Relaxed structures from a DFT study of these cases:
- a Si dangling bond (backed by three N) with As in place of the Si near the interface of Si3N4 on the polar faces of GaN
- a Si dangling bond (backed by three N) near the interface of Si3N4 on the polar faces of GaN

They can include metastable forms and reference structures, such as a clean host or a free molecule. Learned potentials proposed many of the starting structures, and made any amorphous part.

A periodic cell (AsGa75H20N146Si49), relaxed in HSE06:
291
Lattice="11.4786 0 0 -0.4415 11.4701 0 -0.2932 -0.2245 23.9293" pbc="T T T"
H 7.242 10.307 0.026
N 10.163 1.233 0.445
N 0.034 6.632 0.541
N 9.183 4.409 0.68
N 6.996 1.965 0.814
N 3.838 2.717 0.835
N 0.765 3.571 0.835
N 6.112 4.998 0.795
N 2.167 8.862 0.842
N 10.539 9.639 0.793
N 4.305 11.092 0.777
N 1.688 0.435 0.864
N 3.062 5.785 0.886
N 8.306 7.362 0.928
N 5.264 8.083 0.911
N 7.418 10.406 1.013
Ga 8.739 2.504 1.249
Ga 9.232 10.976 1.321
Ga 0.405 1.685 1.362
Ga 5.695 3.181 1.386
Ga 10.951 4.877 1.414
Ga 1.78 7.034 1.371
Ga 10.136 7.842 1.353
Ga 0.841 10.186 1.399
Ga 6.53 0.275 1.453
Ga 3.377 0.905 1.457
Ga 2.584 4.089 1.467
Ga 7.845 5.565 1.456
Ga 4.743 6.276 1.466
Ga 3.916 9.346 1.5
Ga 7.001 8.619 1.567
N 0.355 1.746 3.34
N 8.798 2.509 3.27
N 10.967 4.836 3.337
N 10.106 7.849 3.315
N 9.22 10.941 3.301
N 6.533 0.198 3.406
N 3.476 0.951 3.407
N 5.654 3.264 3.362
N 2.57 4.005 3.41
N 7.876 5.553 3.379
N 4.811 6.324 3.416
N 1.691 7.093 3.358
N 3.909 9.369 3.419
N 0.814 10.126 3.37
N 7.003 8.616 3.47
Ga 1.682 0.455 3.987
Ga 10.091 1.241 3.993
Ga 7.011 2.001 3.953
Ga 3.904 2.738 4.027
Ga 0.802 3.513 3.999
Ga 9.211 4.271 3.981
Ga 6.105 5.028 4.023
Ga 3.018 5.808 3.994
Ga -0.054 6.603 4.019
Ga 8.351 7.337 4.02
Ga 2.121 8.864 4.027
Ga 10.53 9.649 3.98
Ga 7.457 10.431 4.012
Ga 5.23 8.093 4.071
Ga 4.344 11.162 4.061
N 7.007 1.989 5.929
N 9.215 4.276 5.934
N 10.527 9.648 5.94
N 1.688 0.459 5.962
N 10.092 1.225 5.957
N 3.902 2.745 5.979
N 0.808 3.512 5.955
N 6.116 5.033 5.965
N 3.02 5.806 5.956
N -0.067 6.584 5.965
N 8.343 7.345 5.961
N 5.227 8.099 6.002
N 2.13 8.876 5.975
N 7.454 10.416 5.963
N 4.343 11.161 6.004
Ga 6.56 0.211 6.6
Ga 3.446 0.967 6.622
Ga 0.379 1.733 6.623
Ga 8.762 2.494 6.585
Ga 5.674 3.244 6.593
Ga 2.576 4.023 6.602
Ga 10.979 4.79 6.592
Ga 7.885 5.553 6.566
Ga 4.784 6.3 6.602
Ga 1.71 7.087 6.598
Ga 10.103 7.879 6.604
Ga 7.005 8.627 6.582
Ga 3.894 9.373 6.618
Ga 0.808 10.153 6.621
Ga 9.216 10.913 6.612
N 8.759 2.497 8.538
N 5.668 3.236 8.544
N 10.992 4.79 8.544
N 7.881 5.565 8.504
N 4.789 6.288 8.549
N 1.717 7.088 8.539
N 6.998 8.627 8.526
N 6.549 0.195 8.562
N 3.447 0.966 8.578
N 0.389 1.728 8.596
N 2.578 4.018 8.56
N 10.109 7.904 8.554
N 3.892 9.357 8.556
N 0.816 10.148 8.592
N 9.215 10.909 8.573
Ga 9.205 4.3 9.13
Ga -0.054 6.6 9.141
Ga 8.335 7.353 9.124
Ga 5.235 8.081 9.143
Ga 10.086 1.228 9.194
Ga 6.993 1.979 9.189
Ga 3.898 2.75 9.216
Ga 0.834 3.514 9.24
Ga 6.129 5.016 9.159
Ga 3.014 5.8 9.201
Ga 2.133 8.859 9.223
Ga 7.444 10.398 9.191
Ga 4.32 11.141 9.179
Ga 1.707 0.442 9.281
Ga 10.546 9.679 9.285
N 8.345 7.374 11.039
N 10.064 1.241 11.134
N 9.2 4.337 11.054
N 6.143 4.98 11.11
N 3.006 5.801 11.146
N -0.06 6.632 11.061
N 5.247 8.043 11.08
N 4.281 11.088 11.115
N 6.994 1.96 11.156
N 3.897 2.754 11.171
N 0.83 3.527 11.236
N 2.146 8.83 11.18
N 7.43 10.392 11.162
N 1.718 0.424 11.261
N 10.554 9.739 11.319
Ga 6.477 0.156 11.719
Ga 8.775 2.562 11.698
Ga 10.962 4.865 11.653
Ga 7.873 5.619 11.717
Ga 4.799 6.247 11.708
Ga 10.091 7.894 11.735
Ga 6.999 8.583 11.707
Ga 3.932 9.277 11.749
Ga 0.354 1.71 11.845
Ga 5.667 3.213 11.774
Ga 1.675 7.049 11.817
Ga 3.49 0.959 11.861
Ga 2.607 4.05 11.922
Ga 9.129 10.999 11.864
Ga 0.929 10.102 12.007
H 3.74 1.108 13.445
H 0.213 1.516 13.388
N 6.11 0.009 13.553
N 8.947 2.945 13.55
N 10.798 5.192 13.587
N 8.086 5.766 13.633
N 5.018 6.087 13.603
N 9.994 7.808 13.632
N 6.983 8.268 13.596
N 1.397 7.124 13.74
N 4.057 8.667 13.743
N 2.952 4.271 13.799
N 9.027 -0.005 13.94
N 5.578 3.122 13.873
H -0.014 4.528 14.008
N 1.567 9.807 13.959
H 6.548 3.376 14.091
Si 9.158 4.566 14.079
H 4.264 9.6 14.128
Si 8.399 7.406 14.152
Si 5.495 7.596 14.194
Si -0.221 6.828 14.265
Si 4.554 4.636 14.359
H 0.46 2.649 14.461
Si 2.382 8.33 14.481
H 9.324 10.97 14.488
Si 5.612 1.332 14.588
Si 6.963 11.176 14.624
Si 8.843 1.711 14.714
N 0.56 3.393 15.154
N 7.265 1.369 15.29
Si 2.18 3.905 15.27
Si 0.9 10.59 15.253
N 1.526 0.796 15.505
N 9.212 4.317 15.744
N 10.677 10.641 15.676
N 3.37 2.736 15.846
N 4.662 0.461 15.903
N 10.109 1.831 15.907
N 5.694 7.64 15.905
N 8.467 7.847 15.859
N 6.591 10.167 15.927
N -0.39 6.777 16.014
N 4.704 4.824 16.089
Si 10.622 3.454 16.169
N 2.805 8.034 16.17
Si -0.093 0.797 16.28
Si 3.025 1.173 16.276
H 9.05 5.102 16.359
N 1.951 5.248 16.402
Si 7.037 8.58 16.438
Si 9.806 7.573 16.898
Si 4.377 7.923 16.898
N 1.29 10.019 16.893
Si 5.274 10.859 16.917
Si 4.535 3.333 16.981
H 6.418 2.045 17.068
Si 3.446 5.386 17.203
Si 0.495 5.744 17.153
Si -0.362 10.19 17.296
N 4.246 9.571 17.519
N 11.076 4.206 17.61
Si 2.513 9.157 17.596
N 5.687 2.346 17.716
H 6.812 6.049 17.846
N 2.584 1.35 17.918
N 10.304 8.906 17.934
N -0.141 0.305 18.001
N 9.404 6.424 18.091
N 4.065 6.692 18.099
N 6.837 0.112 18.175
N 3.504 3.997 18.204
N 7.083 8.762 18.152
H 2.033 0.612 18.327
N 0.607 6.74 18.586
H 8.753 2.135 18.662
Si 7.933 5.984 18.798
Si 2.687 2.717 18.936
Si 7.365 10.356 18.878
Si 10.068 3.884 19.043
N 9.659 2.201 19.115
Si 5.884 1.268 19.151
N 8.361 4.412 19.318
N 2.114 8.841 19.331
Si 10.368 0.676 19.417
Si 10.573 6.505 19.375
N 8.978 10.666 19.493
Si 10.11 9.291 19.633
Si 6.508 8.116 19.718
Si 4.278 6.27 19.816
Si 1.607 7.261 19.934
N 4.979 -0.093 19.955
N 1.33 3.025 19.979
N 3.86 2.257 20.081
N 10.939 4.967 20.074
N 5.434 4.894 20.184
N 7.506 6.852 20.249
N 2.569 5.857 20.269
N 9.903 7.768 20.316
N 4.901 7.913 20.27
N 6.644 9.743 20.318
N 6.41 2.461 20.362
Si 7.136 4.016 20.432
N 2.142 0.314 20.503
Si 1.136 4.653 20.614
N -0.024 9.885 20.581
Si 1.721 10.056 20.573
Si 3.778 0.713 20.798
Si 4.909 3.344 20.751
Si 4.786 9.727 20.802
N 10.993 0.93 21.134
Si 1.133 1.593 21.054
H -0.381 10.697 21.098
N 0.702 7.357 21.546
Si 8.701 7.366 21.468
H 0.153 8.215 21.494
N 3.142 9.88 21.67
Si 7.266 10.084 21.916
N 7.396 4.291 22.141
N 8.375 0.27 22.154
N 0.781 4.825 22.323
N 8.203 8.732 22.323
N 4.473 3.629 22.384
N 9.557 6.026 22.362
N 5.534 10.138 22.402
H 7.572 0.817 22.481
N 4.075 0.934 22.472
Si 9.811 1.252 22.506
N 1.669 2.287 22.543
N 10.13 3.027 22.527
Si -0.16 6.231 22.644
Si 8.977 4.393 22.833
As 5.675 5.02 22.846
Si 3.415 2.395 23.048
Si 0.38 3.348 23.043
Si 4.056 10.823 22.956
H 10.179 9.399 23.704
H 7.968 7.308 23.849
H 5.003 7.906 23.822
H 1.93 8.64 23.752

A periodic cell (AsGa75H20N146Si49, charge -1, net moment 1 μB), relaxed in HSE06:
291
Lattice="11.4786 0 0 -0.4415 11.4701 0 -0.2932 -0.2245 23.9293" pbc="T T T"
H 7.256 10.333 0.039
N 10.181 1.236 0.49
N 0.05 6.642 0.558
N 9.248 4.388 0.661
N 3.895 2.734 0.826
N 6.087 5.046 0.816
N 10.547 9.65 0.808
N 4.315 11.105 0.782
N 1.702 0.453 0.881
N 7.016 1.974 0.862
N 0.87 3.591 0.904
N 3.074 5.804 0.946
N 8.322 7.371 0.926
N 5.271 8.112 0.936
N 2.175 8.876 0.858
N 7.428 10.417 1.029
Ga 8.757 2.522 1.246
Ga 9.238 10.986 1.34
Ga 3.401 0.933 1.447
Ga 0.428 1.712 1.381
Ga 5.732 3.23 1.37
Ga 10.992 4.875 1.419
Ga 7.857 5.55 1.374
Ga 1.788 7.048 1.39
Ga 10.146 7.845 1.356
Ga 0.85 10.202 1.405
Ga 6.536 0.287 1.464
Ga 2.658 4.096 1.512
Ga 4.765 6.301 1.487
Ga 3.923 9.366 1.513
Ga 7.015 8.625 1.569
N 8.814 2.52 3.283
N 10.986 4.846 3.348
N 7.893 5.56 3.343
N 10.114 7.861 3.323
N 9.227 10.952 3.32
N 6.539 0.205 3.421
N 3.487 0.97 3.41
N 0.366 1.76 3.36
N 5.669 3.28 3.372
N 4.819 6.349 3.449
N 1.696 7.11 3.38
N 3.912 9.387 3.434
N 0.819 10.141 3.381
N 2.599 4.017 3.451
N 7.012 8.628 3.477
Ga 7.023 2.016 3.942
Ga 1.695 0.471 3.988
Ga 10.1 1.255 3.999
Ga 3.931 2.75 4.04
Ga 0.82 3.528 4.005
Ga 9.219 4.287 3.97
Ga 6.124 5.046 4.006
Ga 3.03 5.828 4.005
Ga -0.049 6.615 4.025
Ga 8.356 7.335 4.004
Ga 2.125 8.881 4.036
Ga 10.535 9.659 3.985
Ga 7.463 10.441 4.017
Ga 5.238 8.114 4.079
Ga 4.349 11.179 4.066
N 7.009 2.001 5.932
N 9.215 4.291 5.934
N 10.527 9.661 5.948
N 1.689 0.473 5.969
N 10.094 1.237 5.968
N 3.906 2.756 5.994
N 0.81 3.526 5.966
N 6.12 5.049 5.963
N 3.018 5.823 5.972
N -0.07 6.597 5.975
N 8.341 7.356 5.957
N 5.227 8.118 6.013
N 2.127 8.892 5.986
N 7.455 10.428 5.972
N 4.341 11.176 6.012
Ga 6.56 0.226 6.598
Ga 3.445 0.981 6.626
Ga 0.38 1.747 6.625
Ga 8.761 2.509 6.581
Ga 5.68 3.26 6.588
Ga 2.578 4.038 6.603
Ga 10.976 4.802 6.592
Ga 7.885 5.567 6.563
Ga 4.787 6.314 6.597
Ga 1.707 7.102 6.603
Ga 10.097 7.891 6.603
Ga 7.006 8.638 6.581
Ga 3.891 9.389 6.621
Ga 0.805 10.168 6.625
Ga 9.215 10.926 6.615
N 8.749 2.51 8.539
N 5.66 3.25 8.544
N 10.98 4.804 8.548
N 7.871 5.579 8.504
N 4.779 6.302 8.549
N 1.702 7.105 8.545
N 6.988 8.64 8.527
N 6.539 0.208 8.565
N 3.436 0.98 8.583
N 0.379 1.742 8.601
N 2.567 4.033 8.564
N 10.095 7.919 8.556
N 3.879 9.371 8.561
N 0.803 10.163 8.599
N 9.204 10.922 8.578
Ga 9.193 4.313 9.128
Ga -0.069 6.616 9.141
Ga 8.322 7.367 9.124
Ga 5.223 8.096 9.14
Ga 10.075 1.242 9.194
Ga 6.983 1.993 9.186
Ga 3.889 2.765 9.212
Ga 0.822 3.528 9.24
Ga 6.117 5.03 9.154
Ga 3.001 5.816 9.196
Ga 2.119 8.875 9.229
Ga 7.433 10.409 9.19
Ga 4.309 11.155 9.176
Ga 1.696 0.456 9.283
Ga 10.533 9.692 9.289
N 8.321 7.387 11.04
N 10.044 1.254 11.137
N 9.177 4.349 11.054
N 6.121 4.994 11.104
N 2.98 5.82 11.141
N -0.087 6.649 11.06
N 5.223 8.06 11.076
N 4.261 11.103 11.11
N 6.976 1.972 11.155
N 3.878 2.769 11.166
N 0.806 3.541 11.237
N 2.12 8.848 11.187
N 7.412 10.402 11.161
N 1.7 0.439 11.263
N 10.532 9.753 11.324
Ga 6.459 0.166 11.712
Ga 8.755 2.574 11.699
Ga 10.937 4.881 11.65
Ga 7.847 5.632 11.714
Ga 4.775 6.263 11.696
Ga 10.063 7.908 11.743
Ga 6.974 8.594 11.708
Ga 0.334 1.722 11.843
Ga 5.648 3.227 11.774
Ga 1.645 7.065 11.819
Ga 3.908 9.293 11.75
Ga 3.474 0.975 11.853
Ga 2.583 4.066 11.91
Ga 9.107 11.012 11.869
Ga 0.902 10.12 12.018
H 3.738 1.124 13.438
H 0.193 1.505 13.385
N 6.082 0.003 13.54
N 8.924 2.954 13.555
N 10.758 5.211 13.579
N 8.045 5.771 13.629
N 4.984 6.104 13.586
N 9.944 7.823 13.638
N 6.942 8.274 13.594
N 1.342 7.149 13.736
N 4.008 8.688 13.736
N 2.919 4.292 13.78
N 8.999 0.002 13.939
N 5.545 3.13 13.861
H -0.05 4.549 13.996
N 1.501 9.834 13.971
H 6.512 3.38 14.094
Si 9.122 4.58 14.077
H 4.217 9.616 14.132
Si 8.352 7.41 14.16
Si 5.447 7.612 14.19
Si 4.52 4.654 14.34
Si -0.272 6.844 14.273
H 0.435 2.645 14.424
Si 2.324 8.357 14.477
H 9.293 10.98 14.496
Si 5.56 1.322 14.571
Si 6.928 11.169 14.619
Si 8.801 1.716 14.713
N 0.527 3.399 15.106
Si 2.147 3.914 15.249
N 7.224 1.365 15.274
Si 0.834 10.599 15.281
N 1.47 0.805 15.541
N 9.193 4.337 15.74
N 10.608 10.664 15.702
N 3.324 2.731 15.806
N 4.608 0.436 15.866
N 10.058 1.85 15.927
N 5.628 7.64 15.898
N 8.409 7.82 15.87
N 6.549 10.145 15.904
N -0.457 6.768 16.022
Si 10.604 3.467 16.127
N 4.663 4.835 16.061
N 2.728 8.064 16.15
Si -0.144 0.813 16.309
Si 2.989 1.178 16.281
H 9.011 5.099 16.38
N 1.918 5.263 16.374
Si 6.981 8.56 16.45
Si 4.499 3.338 16.932
Si 9.726 7.537 16.939
Si 4.301 7.928 16.882
N 1.208 10.025 16.92
Si 5.228 10.837 16.891
H 6.388 2.041 17.006
Si 0.477 5.77 17.142
Si 3.411 5.391 17.194
Si -0.447 10.199 17.321
N 4.183 9.575 17.49
N 5.626 2.311 17.627
N -0.375 4.164 17.58
Si 2.454 9.169 17.6
N 2.587 1.353 17.935
H 6.738 5.945 17.927
N 10.221 8.906 17.945
N -0.232 0.34 18.03
N 6.772 0.07 18.145
N 9.315 6.383 18.133
N 3.961 6.725 18.075
N 3.473 3.989 18.152
N 7.036 8.736 18.159
H 2.052 0.612 18.358
H 8.948 2.07 18.436
N 0.528 6.782 18.56
Si 7.839 5.843 18.897
Si 7.307 10.33 18.883
Si 2.771 2.711 18.972
Si 10.131 3.924 18.995
Si 5.755 1.228 19.079
N 8.439 4.289 19.207
N 9.497 2.171 19.299
N 2.073 8.862 19.335
Si 10.519 6.493 19.375
Si 10.346 0.623 19.514
N 8.938 10.642 19.533
Si 6.486 8.068 19.742
Si 10.075 9.273 19.658
Si 4.174 6.29 19.814
N 4.928 -0.183 19.927
Si 1.519 7.301 19.93
N 4.076 2.24 19.992
N 1.431 3.041 20.029
N 10.978 4.955 20.066
N 6.499 2.332 20.19
N 5.204 5.032 20.181
N 2.459 5.903 20.229
N 4.853 7.933 20.249
N 7.487 6.807 20.3
N 9.884 7.753 20.336
N 6.642 9.708 20.336
Si 7.963 3.113 20.368
N 2.176 0.346 20.527
Si 1.183 4.681 20.633
N -0.033 9.908 20.564
Si 1.729 10.079 20.594
Si 5.158 3.44 20.667
Si 3.832 0.734 20.791
Si 4.763 9.689 20.807
Si 1.175 1.62 21.093
H -0.398 10.69 21.116
N 11.019 0.935 21.155
Si 8.69 7.316 21.494
H 0.105 8.24 21.538
N 0.67 7.396 21.567
N 3.12 9.851 21.713
N 8 3.516 21.945
Si 7.278 10.057 21.927
N 8.427 0.247 22.191
N 4.622 3.563 22.338
N 0.857 4.862 22.349
N 8.21 8.701 22.343
N 9.585 5.977 22.366
N 5.537 10.11 22.408
H 7.633 0.809 22.515
N 4.149 0.923 22.459
Si 9.868 1.271 22.569
N 1.797 2.297 22.564
N 10.44 2.969 22.637
Si -0.142 6.235 22.66
Si 9.197 4.245 22.79
As 5.415 5.177 22.815
Si 3.535 2.403 23.026
Si 4.067 10.806 22.956
Si 0.571 3.367 23.111
H 10.177 9.409 23.719
H 7.985 7.345 23.85
H 4.998 7.916 23.845
H 1.944 8.652 23.767

A periodic cell (AsGa75H20N146Si49, charge -2), relaxed in HSE06:
291
Lattice="11.4786 0 0 -0.4415 11.4701 0 -0.2932 -0.2245 23.9293" pbc="T T T"
H 7.253 10.403 0.046
N 10.127 1.31 0.487
N 0.035 6.651 0.533
N 9.25 4.364 0.648
N 3.929 2.748 0.832
N 10.538 9.681 0.804
N 4.303 11.11 0.791
N 1.692 0.478 0.891
N 7.01 1.978 0.895
N 6.128 5.048 0.869
N 8.331 7.375 0.93
N 5.275 8.131 0.929
N 2.164 8.887 0.859
N 0.95 3.625 0.965
N 3.076 5.816 0.982
N 7.421 10.432 1.039
Ga 0.397 1.742 1.336
Ga 8.752 2.513 1.272
Ga 10.143 7.869 1.345
Ga 9.226 11.045 1.305
Ga 3.398 0.959 1.437
Ga 5.751 3.25 1.384
Ga 11.005 4.864 1.403
Ga 7.881 5.546 1.367
Ga 4.796 6.301 1.409
Ga 1.783 7.054 1.379
Ga 0.844 10.225 1.399
Ga 6.522 0.294 1.475
Ga 3.921 9.366 1.511
Ga 2.717 4.106 1.559
Ga 7.019 8.633 1.556
N 8.808 2.534 3.312
N 10.986 4.856 3.343
N 10.119 7.878 3.319
N 9.226 10.97 3.313
N 6.534 0.213 3.437
N 3.487 0.984 3.412
N 0.362 1.776 3.351
N 5.672 3.29 3.397
N 7.912 5.574 3.356
N 4.827 6.365 3.432
N 1.691 7.123 3.379
N 3.909 9.396 3.437
N 0.818 10.156 3.38
N 2.618 4.028 3.491
N 7.016 8.64 3.474
Ga 7.021 2.026 3.948
Ga 1.69 0.491 3.969
Ga 10.102 1.268 3.995
Ga 0.825 3.539 3.993
Ga 9.223 4.3 3.976
Ga 6.129 5.067 3.989
Ga 3.047 5.851 3.989
Ga -0.05 6.624 4.016
Ga 8.36 7.348 3.996
Ga 2.121 8.892 4.029
Ga 10.531 9.678 3.972
Ga 7.466 10.452 4.008
Ga 3.942 2.755 4.056
Ga 5.241 8.119 4.064
Ga 4.343 11.187 4.063
N 7.009 2.007 5.945
N 9.217 4.3 5.946
N 10.525 9.671 5.946
N 1.688 0.483 5.965
N 10.095 1.245 5.973
N 3.909 2.762 6.012
N 0.809 3.537 5.966
N 6.121 5.06 5.964
N 3.019 5.838 5.972
N -0.071 6.606 5.974
N 8.342 7.368 5.958
N 5.228 8.129 6.01
N 2.125 8.902 5.986
N 7.455 10.437 5.973
N 4.338 11.183 6.016
Ga 6.558 0.233 6.595
Ga 3.442 0.987 6.626
Ga 0.38 1.757 6.618
Ga 8.762 2.516 6.579
Ga 5.682 3.272 6.587
Ga 2.578 4.05 6.592
Ga 10.978 4.811 6.59
Ga 7.884 5.577 6.557
Ga 4.788 6.324 6.589
Ga 1.705 7.111 6.595
Ga 10.096 7.901 6.597
Ga 7.006 8.647 6.574
Ga 3.89 9.395 6.615
Ga 0.803 10.179 6.615
Ga 9.214 10.935 6.61
N 8.747 2.516 8.544
N 5.659 3.257 8.549
N 7.869 5.586 8.505
N 4.776 6.309 8.55
N 1.698 7.112 8.545
N 6.985 8.646 8.528
N 6.536 0.212 8.568
N 3.432 0.985 8.586
N 0.377 1.748 8.602
N 2.564 4.04 8.563
N 10.978 4.811 8.552
N 10.093 7.925 8.557
N 3.875 9.376 8.56
N 0.799 10.169 8.597
N 9.202 10.927 8.58
Ga 9.19 4.318 9.125
Ga -0.073 6.622 9.14
Ga 8.32 7.372 9.123
Ga 5.22 8.102 9.136
Ga 10.073 1.247 9.191
Ga 6.98 1.997 9.184
Ga 3.886 2.772 9.207
Ga 0.82 3.535 9.236
Ga 6.115 5.037 9.151
Ga 2.998 5.823 9.191
Ga 2.115 8.88 9.224
Ga 7.429 10.414 9.188
Ga 4.306 11.159 9.173
Ga 1.692 0.461 9.279
Ga 10.53 9.696 9.286
N 8.317 7.388 11.042
N 10.04 1.255 11.136
N 9.172 4.351 11.054
N 6.116 4.997 11.105
N 2.973 5.824 11.14
N -0.094 6.651 11.063
N 5.219 8.063 11.076
N 4.256 11.105 11.11
N 6.97 1.974 11.157
N 3.873 2.774 11.165
N 0.801 3.544 11.237
N 2.114 8.85 11.185
N 7.407 10.403 11.163
N 1.695 0.441 11.262
N 10.526 9.754 11.328
Ga 6.453 0.168 11.714
Ga 8.75 2.575 11.696
Ga 10.931 4.882 11.651
Ga 7.843 5.633 11.714
Ga 4.77 6.266 11.693
Ga 10.057 7.909 11.749
Ga 6.97 8.595 11.71
Ga 3.902 9.295 11.748
Ga 0.33 1.725 11.84
Ga 5.643 3.23 11.773
Ga 1.637 7.067 11.82
Ga 3.469 0.979 11.85
Ga 2.578 4.07 11.91
Ga 9.101 11.013 11.867
Ga 0.898 10.122 12.016
H 3.726 1.127 13.436
H 0.189 1.51 13.383
N 6.075 0.003 13.541
N 8.92 2.949 13.553
N 10.75 5.206 13.583
N 8.038 5.763 13.632
N 4.975 6.104 13.583
N 9.933 7.817 13.646
N 6.936 8.269 13.596
N 1.329 7.148 13.739
N 3.999 8.687 13.732
N 2.906 4.294 13.782
N 8.99 -0.001 13.939
N 5.535 3.13 13.861
H -0.057 4.544 14
N 1.495 9.833 13.963
H 6.5 3.381 14.099
Si 9.116 4.573 14.08
H 4.206 9.613 14.132
Si 8.342 7.401 14.169
Si 5.437 7.612 14.19
Si 4.508 4.655 14.34
Si -0.284 6.838 14.282
H 0.426 2.645 14.43
Si 2.315 8.355 14.477
H 9.286 10.976 14.494
Si 5.551 1.32 14.576
Si 6.919 11.168 14.622
Si 8.795 1.711 14.711
N 0.518 3.397 15.114
N 7.218 1.365 15.274
Si 2.139 3.913 15.255
Si 0.823 10.589 15.276
N 1.462 0.794 15.542
N 9.182 4.324 15.746
N 10.595 10.651 15.687
N 3.314 2.726 15.802
N 4.599 0.436 15.867
N 10.052 1.841 15.926
N 5.615 7.643 15.894
N 8.392 7.797 15.882
N 6.543 10.146 15.908
N 11.001 6.748 16.029
Si 10.597 3.458 16.136
N 4.652 4.835 16.057
N 2.716 8.062 16.145
Si -0.152 0.797 16.305
Si 2.979 1.176 16.286
H 8.997 5.084 16.386
N 1.909 5.261 16.38
Si 6.968 8.557 16.455
Si 4.492 3.337 16.928
Si 4.287 7.928 16.88
N 1.185 10.003 16.906
Si 5.218 10.839 16.902
H 6.383 2.036 17.012
Si 9.702 7.502 16.963
Si 3.405 5.391 17.201
Si 0.47 5.766 17.151
Si -0.47 10.175 17.31
N 4.164 9.576 17.483
N 5.62 2.316 17.625
N 11.092 4.152 17.591
Si 2.438 9.17 17.603
N 2.58 1.351 17.94
H 6.772 5.809 17.917
N 10.199 8.884 17.948
N -0.237 0.319 18.011
N 3.465 3.982 18.143
N 3.953 6.73 18.07
N 6.742 0.071 18.159
N 9.305 6.334 18.16
N 7.013 8.734 18.158
H 8.971 2.054 18.296
H 2.045 0.613 18.369
N 0.518 6.788 18.558
Si 7.823 5.785 18.945
Si 7.281 10.33 18.897
Si 2.788 2.706 18.985
Si 10.155 3.929 19.03
Si 5.708 1.24 19.1
N 9.452 2.133 19.199
N 2.04 8.885 19.334
N 8.483 4.288 19.399
Si 10.521 6.486 19.399
Si 10.342 0.612 19.489
N 8.92 10.637 19.508
Si 6.464 8.066 19.74
Si 10.041 9.266 19.665
Si 4.181 6.29 19.823
Si 1.516 7.316 19.927
N 4.459 11.272 19.937
N 4.117 2.22 19.975
N 1.472 3.065 20.045
N 5.218 5.022 20.109
N 11.033 4.952 20.077
N 6.516 2.334 20.186
N 2.471 5.929 20.214
N 4.83 7.935 20.235
Si 8.063 2.903 20.328
N 7.454 6.799 20.288
N 9.853 7.742 20.345
N 6.63 9.69 20.345
N 2.147 0.373 20.552
N -0.077 9.938 20.567
Si 1.695 10.104 20.606
Si 5.182 3.458 20.681
Si 1.238 4.699 20.653
Si 3.816 0.729 20.813
Si 4.735 9.674 20.817
N 10.962 1.047 21.095
Si 1.147 1.666 21.121
H -0.452 10.71 21.127
Si 8.653 7.26 21.498
N 0.644 7.404 21.544
H 0.072 8.242 21.516
N 3.082 9.854 21.717
N 8.488 2.839 21.945
Si 7.258 10.001 21.953
N 8.4 0.139 22.199
N 4.681 3.564 22.329
N 9.572 5.882 22.31
H 7.574 0.7 22.424
Si 9.691 1.509 22.449
N 0.963 4.921 22.366
N 8.167 8.621 22.36
N 5.5 10.059 22.416
N 4.165 0.917 22.468
N 1.866 2.323 22.57
Si -0.138 6.215 22.64
N 10.643 3.045 22.747
Si 9.277 4.148 22.793
As 5.692 5.178 22.778
Si 3.605 2.434 23.02
Si 4.054 10.796 22.964
Si 0.722 3.434 23.171
H 10.184 9.443 23.715
H 5.009 7.911 23.837
H 1.939 8.668 23.768
H 7.981 7.351 23.853
